Calculated properties

Q: What does r2SCAN+rVV10 give for a single Mo adatom on one layer of pseudomorphic Al on Ru(0001) (remark: this method missed its lab check on metal adatoms; functionals disagree on its spin; the added element's arrangement is assumed)?
A: The adsorption energy relative to the free atom (negative = bound) is -2.868 eV.

Task: estimate the DFT (PBEsol) result for a single Mo adatom on Mo(110) with Ag in a quarter of its top layer (remark: the same calculation in r2SCAN+rVV10 missed its lab check on metal adatoms; the added element's arrangement is assumed).
Answer: adsorption energy relative to the free atom (negative = bound) -5.947 eV

Q: What does RPBE give for Ru/Cu(100) (single Ru adatom, 0.25 ML Cl) (remark: the same calculation in r2SCAN+rVV10 missed its lab check on metal adatoms; the added element's arrangement is assumed)?
A: The adsorption energy relative to the free atom (negative = bound) is -3.720 eV.

Task: estimate the r2SCAN+rVV10 result for a single Fe adatom on bare TiN(111), ending in Ti (remark: this method missed its lab check on metal adatoms; functionals disagree on its spin; the slab's magnetism may be an artefact).
Answer: adsorption energy relative to the free atom (negative = bound) -3.943 eV

Q: What does r2SCAN+rVV10 give for an Zn self-adatom on Zn(0001) (remark: this method missed its lab check on metal adatoms)?
A: The adsorption energy relative to the free atom (negative = bound) is -0.494 eV.

Task: estimate the RPBE result for Ag_1 on Pd(100) (remark: the same calculation in r2SCAN+rVV10 missed its lab check on metal adatoms; the slab's magnetism may be an artefact).
Answer: adsorption energy relative to the free atom (negative = bound) -2.138 eV

Task: estimate the rev-vdW-DF2 result for a single Al adatom on θ-TaN(0001), with a full layer of NH in the places of the next N (remark: the same calculation in r2SCAN+rVV10 missed its lab check on metal adatoms; an idealized termination).
Answer: adsorption energy relative to the free atom (negative = bound) -3.500 eV

Task: estimate the r2SCAN+rVV10 result for a single iron adatom on the hydrogen-terminated (111) surface of silicon (one hydrogen atom per top-layer atom) (remark: this method missed its lab check on metal adatoms; the adatom is metastable, as it's lower once it enters or rearranges the surface; it lies within the top layers, so is no ordinary adatom).
Answer: adsorption energy relative to the free atom (negative = bound) -2.591 eV

Q: What does RPBE give for a single Ru adatom on Ir(111) under 3% of biaxial compression (remark: the same calculation in r2SCAN+rVV10 missed its lab check on metal adatoms)?
A: The adsorption energy relative to the free atom (negative = bound) is -4.074 eV.

Q: What does DFT (PBEsol) give for the Cu monomer on Ta(110) with a quarter of the first-layer atoms replaced by Pd (remark: the same calculation in r2SCAN+rVV10 missed its lab check on metal adatoms; the added element's arrangement is assumed)?
A: The adsorption energy relative to the free atom (negative = bound) is -3.768 eV.

Task: estimate the RPBE result for a single W adatom on Au(111) (remark: the same calculation in r2SCAN+rVV10 missed its lab check on metal adatoms; the adatom is metastable, as it's lower once it enters or rearranges the surface).
Answer: adsorption energy relative to the free atom (negative = bound) -2.615 eV

Task: estimate the DFT (PBEsol) result for Ru/Rh(111) (single Ru adatom, 0.25 ML Cl) (remark: the same calculation in r2SCAN+rVV10 missed its lab check on metal adatoms; the adatom is metastable, as it's lower once it enters or rearranges the surface; functionals disagree on its spin; the added element's arrangement is assumed).
Answer: adsorption energy relative to the free atom (negative = bound) -5.727 eV

Q: What does r2SCAN+rVV10 give for a single Ru adatom on one layer of pseudomorphic Ni on Co(0001) (remark: this method missed its lab check on metal adatoms; the added element's arrangement is assumed)?
A: The adsorption energy relative to the free atom (negative = bound) is -4.395 eV.

Q: What does RPBE give for Mo_1 on W(211) (remark: the same calculation in r2SCAN+rVV10 missed its lab check on metal adatoms)?
A: The adsorption energy relative to the free atom (negative = bound) is -5.333 eV.

Q: What does r2SCAN+rVV10 give for a single Ir adatom on clean AlN(10-10) (remark: this method missed its lab check on metal adatoms)?
A: The adsorption energy relative to the free atom (negative = bound) is -3.841 eV.

Q: What does HSE06+D3(BJ)//r2SCAN+rVV10 give for a single Co adatom on clean MgO(100) (remark: the same calculation in r2SCAN+rVV10 missed its lab check on metal adatoms)?
A: The adsorption energy relative to the free atom (negative = bound) is -1.253 eV.